We ran DFT-r2SCAN on a neutral Hf monovacancy (VHf) in tetragonal RhMnTiHf in #99 (calculated in a cell of 32 atoms) and found that its mean outward shift of the defect site's first shell of neighbours is -0.029 Å and its largest shift of a host atom is 0.119 Å.
When monoclinic In2BiSbTe6 in #8 is calculated with r²SCANh, the calculated widest gap near the Fermi level is 0.448 eV and the calculated gap between filled and empty levels is 0.448 eV.
We ran SevenNet-0 (machine-learned potential) on neutral Nb on the Ti site (NbTi) in tetragonal NbTi2Ge2 in #127 (relative to the pure elements, supercell of 40 atoms) and found that its formation energy is 0.36 eV.
We ran DFT-HSE06 on a neutral Te-on-Sc antisite (site 1 of 3) in Sc5AsTe5 in C2/m (33-atom cell) and found that its density of states within about 0.4 eV of the Fermi level is 0.250 states/eV per atom.
We ran r²SCAN+SOC on tetragonal SnScSr in #129 and found that its calculated band gap is 0.00 eV.
We ran DFT-PBEsol on Si replacing P (SiP) in triclinic Mn2MgP2O8F2 in #2 (1 in every 4 substituted) and found that its calculated gap between filled and empty levels is 0.217 eV.
When Cl replacing O (ClO) (next to 1 Ge and 1 Si) in monoclinic GeSiN2O in #7 (1 in every 8 substituted) is calculated with DFT-HSE06, the lattice constant a is 5.127 Å, the lattice constant b is 8.219 Å, the lattice constant c is 5.779 Å, the mean distance from the doped site to its 2 nearest neighbours is 2.431 Å and the change in volume per atom is 2.142 %.
When Ta15PbW16 in I4mm is calculated with optB88-vdW, the density of states within about 0.4 eV of the Fermi level is 0.697 states/eV per atom.